DFT results

NpFe2Si2 in I4/mmm (+3% biaxial strain in the (001) plane) was studied in MACE-MPA-0 (machine-learned potential), where its lowest zone-center optical phonon frequency (negative if imaginary) equals 70.57 cm-1.